Within TM, HfNb3Rh12 (Im-3m) (remark: doubtful: it includes the strain energy of another functional's geometry) is found to have an excess enthalpy over a mechanical mixture of Pm-3m NbRh3 and Pm-3m HfRh3 of -9.282 meV per atom. Within RPA@r2SCAN, HfNbRh6 (P4/mmm) is found to have an excess enthalpy over a mechanical mixture of Pm-3m NbRh3 and Pm-3m HfRh3 of -11.01 meV per atom.